{"formula": "La₉In₂Ga", "sg": "P4/mmm, No. 123", "xc": "r²SCAN", "La 5d electron count per atom (filled states)": 2.3, "occupied La 5d band centre relative to E_F [eV]": -1.05, "La 4f electron count per atom (filled states)": 0.1, "occupied La 4f band centre relative to E_F [eV]": -0.75, "In 5s electron count per atom (filled states)": 1.2, "occupied In 5s band centre relative to E_F [eV]": -5.16}
{"formula": "Mg2Rh3Sb", "sg": "P-3m1", "xc": "r²SCAN", "interband ε_2 at 0.5 eV": 29, "interband ε_2 at 0.75 eV": 34, "interband ε_2 at 1 eV": 29, "interband ε_2 at 1.25 eV": 21, "interband ε_2 at 1.5 eV": 19, "interband ε_2 at 2 eV": 18}
{"formula": "SrMgNi", "sg": "Immm, No. 71", "xc": "r²SCAN", "first-neighbor distance r(Ni–Ni) [angstrom]": 2.23, "closest Mg–Ni contact distance [angstrom]": 2.72, "closest Sr–Ni contact distance [angstrom]": 3.09}
{"formula": "SrZn2", "sg": "Imma", "xc": "r²SCAN", "Sr 4d partial density of states at the Fermi level per eV per Sr atom": 0.73, "Zn 3d partial density of states at the Fermi level per eV per Zn atom": 0.005}